Calculated properties

Within DFT-r2SCAN, SrPd3In2 (P6mm) is found to have a r2SCAN resistivity of a square wire of width 8 nm at 300 K of 10.3 uOhm cm. Ni4Be3Si3 (P-3m1) was studied in DFT-r2SCAN, where its r2SCAN resistivity of a square wire of width 8 nm at 300 K equals 17.0 uOhm cm. Within DFT-r2SCAN, Ni3TlIn2 (P6/mmm) is found to have a r2SCAN resistivity of a square wire of width 8 nm at 300 K of 9.0 uOhm cm. Within DFT-r2SCAN, Pt2BeZn (P4/mmm) is found to have a r2SCAN resistivity of a square wire of width 8 nm at 300 K of 12.6 uOhm cm. Zr2Be2SiB (Pmmn) was studied in DFT-r2SCAN, where its r2SCAN resistivity of a square wire of width 8 nm at 300 K equals 25.2 uOhm cm. Within DFT-r2SCAN, Li2PdPtH2 (Pmmm) is found to have a r2SCAN resistivity of a square wire of width 8 nm at 300 K of 6.1 uOhm cm. LiNiRhGe (F-43m) was studied in DFT-r2SCAN, where its r2SCAN resistivity of a square wire of width 8 nm at 300 K equals 29.4 uOhm cm. La2Mg2BeSi3 (Amm2) was studied in DFT-r2SCAN, where its r2SCAN resistivity of a square wire of width 8 nm at 300 K equals 46.2 uOhm cm. LuMgInGa (Pmmm) was studied in DFT-r2SCAN, where its r2SCAN resistivity of a square wire of width 8 nm at 300 K equals 24.6 uOhm cm. ThCoSi3 (I4mm) was studied in DFT-r2SCAN, where its r2SCAN resistivity of a square wire of width 8 nm at 300 K equals 33.8 uOhm cm. YRu2Si2 (I4/mmm) was studied in DFT-r2SCAN, where its r2SCAN resistivity of a square wire of width 8 nm at 300 K equals 21.9 uOhm cm. Within DFT-r2SCAN, Heusler YMgZn2 is found to have a r2SCAN resistivity of a square wire of width 8 nm at 300 K of 22.7 uOhm cm. CsCl-type ThTe was studied in DFT-r2SCAN, where its r2SCAN resistivity of a square wire of width 8 nm at 300 K equals 15.9 uOhm cm. CaRhH2 (P4/mmm) was studied in DFT-r2SCAN, where its r2SCAN resistivity of a square wire of width 8 nm at 300 K equals 5.6 uOhm cm. Within DFT-r2SCAN, MgTiRh2 (Fm-3m) is found to have a r2SCAN resistivity of a square wire of width 8 nm at 300 K of 72.7 uOhm cm. Hf3HgB4 (Pmmm) was studied in DFT-r2SCAN, where its r2SCAN resistivity of a square wire of width 8 nm at 300 K equals 47.9 uOhm cm.